Relaxed structures from a DFT study of these cases:
- cleavage on the (10-10) plane of SiC (P63mc); 6H polytype
- the (10-10) surface of SiC (P63mc); 6H polytype, a cut that shares one atomic plane's atoms between the two sides, with Si and C outermost on both sides

They can include metastable forms, forms that only their symmetry keeps from distorting, and reference structures, such as a clean host or a free molecule. Many lattices were held, and may come from another functional. Learned potentials proposed many of the starting structures, and made any amorphous part.

A slab (36 C and 36 Si atoms), relaxed in r2SCAN with the first 20 atoms held:
72
Lattice="3.0775 0 0 0 15.1019 0 0 0 28.5" pbc="T T F"
C 0 0.632 12.469
Si 0 2.519 12.469
C 0 10.697 12.469
Si 0 12.584 12.469
C 1.539 3.146 13.357
Si 1.539 5.033 13.357
C 1.539 8.183 13.357
Si 1.539 10.07 13.357
Si 0 0.001 14.246
C 0 5.658 14.246
Si 0 7.552 14.246
C 0 13.209 14.246
C 1.539 0.632 15.134
Si 1.539 2.519 15.134
C 1.539 10.697 15.134
Si 1.539 12.584 15.134
C 0 3.146 16.022
Si 0 5.033 16.022
C 0 8.183 16.022
Si 0 10.07 16.022
C 1.539 13.282 6.412
Si 1.539 14.994 6.443
C 0 0.733 7.045
Si 0 12.52 7.059
C 0 10.713 7.235
Si 0 2.563 7.263
C 1.539 3.287 7.942
Si 1.539 9.985 7.875
Si 1.539 5.2 8.132
C 1.539 8.128 8.109
Si 0 7.581 8.894
C 0 13.204 8.925
Si 0 15.059 8.919
C 0 5.696 8.982
C 1.539 0.661 9.757
Si 1.539 2.539 9.799
C 1.539 10.671 9.789
Si 1.539 12.551 9.781
C 0 3.16 10.676
Si 0 5.045 10.74
C 0 8.177 10.716
Si 0 10.063 10.664
C 1.539 5.663 11.596
Si 1.539 7.57 11.579
C 1.539 13.208 11.576
Si 1.539 15.092 11.576
Si 1.539 0.019 16.912
C 1.539 5.657 16.915
Si 1.539 7.541 16.915
C 1.539 13.214 16.895
C 0 0.626 17.775
Si 0 2.512 17.827
C 0 10.711 17.815
Si 0 12.596 17.751
C 1.539 3.12 18.702
Si 1.539 5 18.71
C 1.539 8.211 18.735
Si 1.539 10.089 18.692
C 0 13.247 19.509
Si 0 0.031 19.597
C 0 5.653 19.566
Si 0 7.508 19.573
C 1.539 0.577 20.382
Si 1.539 12.751 20.359
C 1.539 10.838 20.549
Si 1.539 2.434 20.616
Si 0 10.114 21.228
C 0 3.162 21.256
Si 0 4.97 21.432
C 0 8.284 21.447
Si 1.539 7.443 22.048
C 1.539 5.731 22.079

A slab (36 C and 36 Si atoms), relaxed in r2SCAN with the first 20 atoms held:
72
Lattice="3.0775 0 0 0 15.1019 0 0 0 28.5" pbc="T T F"
Si 1.539 0.001 12.469
C 1.539 5.658 12.469
Si 1.539 7.552 12.469
C 1.539 13.209 12.469
C 0 0.632 13.357
Si 0 2.519 13.357
C 0 10.697 13.357
Si 0 12.584 13.357
C 1.539 3.146 14.246
Si 1.539 5.033 14.246
C 1.539 8.183 14.246
Si 1.539 10.07 14.246
Si 0 0.001 15.134
C 0 5.658 15.134
Si 0 7.552 15.134
C 0 13.209 15.134
C 1.539 0.632 16.022
Si 1.539 2.519 16.022
C 1.539 10.697 16.022
Si 1.539 12.584 16.022
Si 0 4.998 6.492
C 0 9.037 6.988
C 1.539 5.936 7.084
Si 1.539 7.975 7.231
C 1.539 13.194 7.198
Si 1.539 14.938 7.276
C 0 0.747 7.811
Si 0 12.409 7.82
C 0 10.345 7.943
Si 0 2.72 7.959
C 1.539 3.22 8.889
Si 1.539 5.14 8.914
Si 1.539 10.009 8.992
C 1.539 8.162 9.103
C 0 13.13 9.72
Si 0 15.051 9.725
C 0 5.675 9.83
Si 0 7.549 9.893
C 1.539 0.614 10.616
Si 1.539 2.519 10.658
C 1.539 10.71 10.718
Si 1.539 12.579 10.661
C 0 3.127 11.562
Si 0 5.02 11.59
C 0 8.191 11.636
Si 0 10.075 11.596
C 0 3.152 16.86
Si 0 5.037 16.904
C 0 8.191 16.918
Si 0 10.067 16.916
Si 1.539 0.01 17.837
C 1.539 5.687 17.78
Si 1.539 7.554 17.806
C 1.539 13.2 17.831
Si 0 2.497 18.615
C 0 0.619 18.705
C 0 10.665 18.725
Si 0 12.576 18.71
C 1.539 3.176 19.382
Si 1.539 5.016 19.521
C 1.539 8.074 19.616
Si 1.539 9.998 19.614
Si 0 0.291 20.636
C 0 5.315 20.589
Si 0 7.522 20.631
C 0 13.307 20.613
Si 1.539 12.433 21.128
C 1.539 1.035 21.331
Si 1.539 2.917 21.276
C 0 4.052 21.443
C 1.539 10.62 21.421
Si 0 9.702 22.241

A slab (36 C and 36 Si atoms), relaxed in r2SCAN with the first 20 atoms held:
72
Lattice="3.0775 0 0 0 15.1019 0 0 0 28.5" pbc="T T F"
C 0 0.632 12.469
Si 0 2.519 12.469
C 0 10.697 12.469
Si 0 12.584 12.469
C 1.539 3.146 13.357
Si 1.539 5.033 13.357
C 1.539 8.183 13.357
Si 1.539 10.07 13.357
Si 0 0.001 14.246
C 0 5.658 14.246
Si 0 7.552 14.246
C 0 13.209 14.246
C 1.539 0.632 15.134
Si 1.539 2.519 15.134
C 1.539 10.697 15.134
Si 1.539 12.584 15.134
C 0 3.146 16.022
Si 0 5.033 16.022
C 0 8.183 16.022
Si 0 10.07 16.022
Si 1.539 7.035 6.425
C 1.539 13.268 6.4
Si 1.539 14.977 6.433
C 0 0.714 7.031
Si 0 12.509 7.047
C 0 10.703 7.23
Si 0 2.519 7.319
C 1.539 3.26 7.925
Si 1.539 10.016 7.91
Si 1.539 5.205 8.02
C 1.539 8.115 8.02
Si 0 7.566 8.941
C 0 13.195 8.915
Si 0 15.05 8.924
C 0 5.67 8.98
C 1.539 0.653 9.758
Si 1.539 2.535 9.808
C 1.539 10.666 9.788
Si 1.539 12.547 9.781
C 0 3.158 10.674
Si 0 5.057 10.717
C 0 8.185 10.712
Si 0 10.069 10.673
C 1.539 5.659 11.598
Si 1.539 7.56 11.587
C 1.539 13.207 11.573
Si 1.539 15.09 11.579
Si 1.539 0.026 16.914
C 1.539 5.656 16.911
Si 1.539 7.546 16.915
C 1.539 13.217 16.899
C 0 0.632 17.778
Si 0 2.52 17.832
C 0 10.715 17.829
Si 0 12.594 17.753
C 1.539 3.14 18.716
Si 1.539 5.035 18.711
C 1.539 8.195 18.692
Si 1.539 10.054 18.682
C 0 13.251 19.519
Si 0 0.036 19.596
C 0 5.686 19.564
Si 0 7.55 19.622
Si 1.539 12.728 20.332
C 1.539 0.549 20.401
Si 1.539 2.387 20.606
C 1.539 10.879 20.638
Si 0 9.979 21.134
C 0 3.127 21.234
Si 0 4.991 21.327
C 0 8.255 21.301
C 1.539 5.064 22.266

A slab (36 C and 36 Si atoms), relaxed in r2SCAN with the first 20 atoms held:
72
Lattice="3.0775 0 0 0 15.1019 0 0 0 28.5" pbc="T T F"
C 3.077 0.632 12.469
Si 3.077 2.519 12.469
C 3.077 10.697 12.469
Si 3.077 12.584 12.469
C 1.538 3.146 13.357
Si 1.538 5.033 13.357
C 1.538 8.183 13.357
Si 1.538 10.07 13.357
Si 3.077 0.001 14.246
C 3.077 5.658 14.246
Si 3.077 7.552 14.246
C 3.077 13.209 14.246
C 1.538 0.632 15.134
Si 1.538 2.519 15.134
C 1.538 10.697 15.134
Si 1.538 12.584 15.134
C 3.077 3.146 16.022
Si 3.077 5.033 16.022
C 3.077 8.183 16.022
Si 3.077 10.07 16.022
Si 1.538 7.034 6.425
C 1.538 13.268 6.4
Si 1.538 14.977 6.432
C 3.077 0.714 7.032
Si 3.077 12.508 7.047
C 3.077 10.702 7.23
Si 3.077 2.519 7.318
C 1.538 3.26 7.924
Si 1.538 10.015 7.91
Si 1.538 5.204 8.019
C 1.538 8.115 8.021
Si 3.077 7.565 8.941
C 3.077 13.194 8.916
Si 3.077 15.049 8.924
C 3.077 5.669 8.979
C 1.538 0.653 9.757
Si 1.538 2.534 9.807
C 1.538 10.665 9.788
Si 1.538 12.546 9.781
C 3.077 3.157 10.674
Si 3.077 5.056 10.717
C 3.077 8.184 10.713
Si 3.077 10.069 10.674
C 1.538 5.658 11.597
Si 1.538 7.558 11.586
C 1.538 13.207 11.574
Si 1.538 15.091 11.579
Si 1.538 0.019 16.943
C 1.538 5.667 16.872
Si 1.538 7.546 16.902
C 1.538 13.211 16.926
C 3.077 0.609 17.825
Si 3.077 2.489 17.8
C 3.077 10.696 17.825
Si 3.077 12.584 17.787
Si 1.538 5.007 18.629
C 1.538 3.143 18.654
C 1.538 8.189 18.715
Si 1.538 10.065 18.726
C 3.077 5.639 19.443
Si 3.077 7.481 19.521
Si 3.077 0.13 19.723
C 3.077 13.242 19.656
Si 1.538 12.446 20.243
C 1.538 0.744 20.499
Si 1.538 2.572 20.47
C 1.538 10.649 20.574
Si 3.077 4.97 21.259
C 3.077 8.085 21.372
C 1.538 4.042 21.564
Si 3.077 10.012 21.598
C 3.077 6.868 21.717

A slab (36 C and 36 Si atoms, net moment 4 μB), relaxed in r2SCAN with the first 20 atoms held:
72
Lattice="3.0775 0 0 0 15.1019 0 0 0 28.5" pbc="T T F"
C 0 0.632 12.469
Si 0 2.519 12.469
C 0 10.697 12.469
Si 0 12.584 12.469
C 1.539 3.146 13.357
Si 1.539 5.033 13.357
C 1.539 8.183 13.357
Si 1.539 10.07 13.357
Si 0 0.001 14.246
C 0 5.658 14.246
Si 0 7.552 14.246
C 0 13.209 14.246
C 1.539 0.632 15.134
Si 1.539 2.519 15.134
C 1.539 10.697 15.134
Si 1.539 12.584 15.134
C 0 3.146 16.022
Si 0 5.033 16.022
C 0 8.183 16.022
Si 0 10.07 16.022
C 1.539 13.282 6.354
Si 1.539 14.995 6.47
Si 0 12.589 7.043
C 0 0.718 7.069
Si 0 2.593 7.119
C 0 10.759 7.28
C 1.539 3.209 8
Si 1.539 10.037 7.966
Si 1.539 5.09 8.099
C 1.539 8.201 8.159
C 0 5.677 8.95
Si 0 7.551 8.893
C 0 13.206 8.913
Si 0 15.08 8.918
C 1.539 0.65 9.778
Si 1.539 2.536 9.795
C 1.539 10.69 9.806
Si 1.539 12.576 9.786
C 0 3.15 10.684
Si 0 5.035 10.719
C 0 8.177 10.708
Si 0 10.065 10.682
C 1.539 5.659 11.589
Si 1.539 7.556 11.581
C 1.539 13.21 11.578
Si 1.539 15.096 11.578
Si 1.539 0.005 16.91
C 1.539 5.659 16.913
Si 1.539 7.545 16.913
C 1.539 13.21 16.902
C 0 0.626 17.783
Si 0 2.514 17.809
C 0 10.701 17.807
Si 0 12.586 17.772
C 1.539 3.139 18.685
Si 1.539 5.025 18.705
C 1.539 8.201 18.714
Si 1.539 10.087 18.696
C 0 13.227 19.541
Si 0 0 19.598
C 0 5.655 19.578
Si 0 7.529 19.573
C 1.539 0.65 20.332
Si 1.539 12.64 20.392
Si 1.539 2.486 20.525
C 1.539 10.76 20.491
C 0 3.208 21.211
Si 0 5.038 21.448
C 0 8.269 21.422
Si 0 10.144 21.372
Si 1.539 7.444 22.021
C 1.539 5.731 22.137

A slab (36 C and 36 Si atoms, net moment 4.5 μB), relaxed in r2SCAN with the first 20 atoms held:
72
Lattice="3.0775 0 0 0 15.1019 0 0 0 28.5" pbc="T T F"
Si 1.539 0.001 12.469
C 1.539 5.658 12.469
Si 1.539 7.552 12.469
C 1.539 13.209 12.469
C 0 0.632 13.357
Si 0 2.519 13.357
C 0 10.697 13.357
Si 0 12.584 13.357
C 1.539 3.146 14.246
Si 1.539 5.033 14.246
C 1.539 8.183 14.246
Si 1.539 10.07 14.246
Si 0 0.001 15.134
C 0 5.658 15.134
Si 0 7.552 15.134
C 0 13.209 15.134
C 1.539 0.632 16.022
Si 1.539 2.519 16.022
C 1.539 10.697 16.022
Si 1.539 12.584 16.022
Si 0 4.964 6.438
C 0 9.026 6.983
C 1.539 5.898 7.111
C 1.539 13.198 7.191
Si 1.539 7.939 7.26
Si 1.539 14.944 7.282
C 0 0.752 7.813
Si 0 12.411 7.81
Si 0 2.737 7.934
C 0 10.371 7.948
C 1.539 3.226 8.893
Si 1.539 5.141 8.919
Si 1.539 10.017 8.99
C 1.539 8.168 9.105
C 0 13.132 9.719
Si 0 15.055 9.724
C 0 5.676 9.834
Si 0 7.548 9.899
C 1.539 0.615 10.619
Si 1.539 2.523 10.653
C 1.539 10.71 10.719
Si 1.539 12.582 10.657
C 0 3.127 11.565
Si 0 5.019 11.589
C 0 8.192 11.639
Si 0 10.076 11.596
C 0 3.145 16.863
Si 0 5.024 16.891
C 0 8.191 16.924
Si 0 10.068 16.909
Si 1.539 0.014 17.842
C 1.539 5.674 17.761
Si 1.539 7.532 17.793
C 1.539 13.201 17.836
Si 0 2.512 18.624
C 0 0.625 18.719
C 0 10.664 18.723
Si 0 12.582 18.727
C 1.539 3.187 19.396
Si 1.539 5.024 19.51
C 1.539 8.06 19.61
Si 1.539 9.979 19.575
C 0 5.395 20.565
Si 0 7.464 20.584
C 0 13.283 20.629
Si 0 0.297 20.654
Si 1.539 12.443 21.182
C 1.539 1.049 21.349
Si 1.539 2.955 21.271
C 1.539 10.567 21.4
C 0 4.064 21.512
Si 0 9.603 22.044

A slab (36 C and 36 Si atoms, net moment 2.5 μB), relaxed in r2SCAN with the first 20 atoms held:
72
Lattice="3.0775 0 0 0 15.1019 0 0 0 28.5" pbc="T T F"
C 3.077 0.632 12.469
Si 3.077 2.519 12.469
C 3.077 10.697 12.469
Si 3.077 12.584 12.469
C 1.538 3.146 13.357
Si 1.538 5.033 13.357
C 1.538 8.183 13.357
Si 1.538 10.07 13.357
Si 3.077 0.001 14.246
C 3.077 5.658 14.246
Si 3.077 7.552 14.246
C 3.077 13.209 14.246
C 1.538 0.632 15.134
Si 1.538 2.519 15.134
C 1.538 10.697 15.134
Si 1.538 12.584 15.134
C 3.077 3.146 16.022
Si 3.077 5.033 16.022
C 3.077 8.183 16.022
Si 3.077 10.07 16.022
C 1.538 13.268 6.362
Si 1.538 6.976 6.468
Si 1.538 14.984 6.469
Si 3.077 12.571 7.049
C 3.077 0.714 7.061
Si 3.077 2.599 7.109
C 3.077 10.73 7.278
C 1.538 3.231 7.972
Si 1.538 5.135 8.048
C 1.538 8.113 8.025
Si 1.538 10 7.96
C 3.077 13.198 8.915
Si 3.077 15.078 8.913
C 3.077 5.666 8.987
Si 3.077 7.546 8.95
C 1.538 0.654 9.768
Si 1.538 2.55 9.778
C 1.538 10.668 9.791
Si 1.538 12.563 9.782
C 3.077 3.148 10.683
Si 3.077 5.035 10.722
C 3.077 8.183 10.716
Si 3.077 10.064 10.682
C 1.538 5.657 11.601
Si 1.538 7.549 11.588
C 1.538 13.206 11.577
Si 1.538 15.1 11.571
Si 1.538 0.022 16.941
C 1.538 5.669 16.877
Si 1.538 7.548 16.9
C 1.538 13.212 16.928
C 3.077 0.612 17.829
Si 3.077 2.491 17.797
C 3.077 10.694 17.826
Si 3.077 12.584 17.785
Si 1.538 5.007 18.624
C 1.538 3.148 18.657
C 1.538 8.19 18.717
Si 1.538 10.067 18.726
C 3.077 5.641 19.449
Si 3.077 7.491 19.527
Si 3.077 0.124 19.725
C 3.077 13.239 19.654
Si 1.538 12.448 20.242
C 1.538 0.723 20.511
Si 1.538 2.543 20.455
C 1.538 10.65 20.572
Si 3.077 5.003 21.262
C 3.077 8.091 21.378
C 1.538 4.056 21.541
Si 3.077 10.02 21.598
C 3.077 6.878 21.738

A slab (36 C and 36 Si atoms, net moment 6 μB), relaxed in r2SCAN with the first 20 atoms held:
72
Lattice="3.0775 0 0 0 15.1019 0 0 0 28.5" pbc="T T F"
C 0 0.632 12.469
Si 0 2.519 12.469
C 0 10.697 12.469
Si 0 12.584 12.469
C 1.539 3.146 13.357
Si 1.539 5.033 13.357
C 1.539 8.183 13.357
Si 1.539 10.07 13.357
Si 0 0.001 14.246
C 0 5.658 14.246
Si 0 7.552 14.246
C 0 13.209 14.246
C 1.539 0.632 15.134
Si 1.539 2.519 15.134
C 1.539 10.697 15.134
Si 1.539 12.584 15.134
C 0 3.146 16.022
Si 0 5.033 16.022
C 0 8.183 16.022
Si 0 10.07 16.022
C 1.539 13.28 6.37
Si 1.539 14.994 6.462
C 0 0.725 7.067
Si 0 2.597 7.1
Si 0 12.566 7.052
C 0 10.735 7.276
Si 1.539 9.974 7.939
C 1.539 3.246 7.971
C 1.539 8.134 8.093
Si 1.539 5.101 8.203
Si 0 7.59 8.877
C 0 13.204 8.914
Si 0 15.074 8.913
C 0 5.694 8.961
C 1.539 0.658 9.768
Si 1.539 2.539 9.795
C 1.539 10.678 9.791
Si 1.539 12.559 9.781
C 0 3.156 10.679
Si 0 5.039 10.743
C 0 8.172 10.711
Si 0 10.06 10.674
C 1.539 5.664 11.592
Si 1.539 7.574 11.577
C 1.539 13.21 11.575
Si 1.539 15.094 11.576
Si 1.539 -0.001 16.907
C 1.539 5.658 16.908
Si 1.539 7.545 16.909
C 1.539 13.207 16.913
C 0 0.629 17.778
Si 0 2.517 17.805
C 0 10.697 17.806
Si 0 12.585 17.798
C 1.539 3.149 18.672
Si 1.539 5.034 18.701
C 1.539 8.189 18.705
Si 1.539 10.074 18.688
C 0 5.654 19.578
Si 0 7.527 19.569
C 0 13.219 19.58
Si 0 15.098 19.582
C 1.539 0.7 20.283
Si 1.539 2.522 20.509
C 1.539 10.713 20.469
Si 1.539 12.592 20.453
C 0 3.222 21.206
C 0 8.256 21.422
Si 0 10.129 21.359
Si 0 5.047 21.455
Si 1.539 7.438 22.02
C 1.539 5.727 22.149
